Simulation summary

Formula & Symmetry & System & Method & Remark & Magnetic moment per atom [μB per atom] \\
\hline
cubic TaCo2Ga & Fm-3m & - & r2SCAN meta-GGA & - & 0.50 \\
NiMn6Pd & Pmm2 & - & r2SCAN meta-GGA & doubtful & 1.13 \\
trigonal NdAlSi2 & P-3m1 & - & HSE12 & - & 0.78 \\
Mg6MnGa2 & - & (10-10) surface slab, ca. 14 Å thick, in the ordered crystal's own setting, outermost Ga sites occupied by In & HSE12s & - & 0.48 \\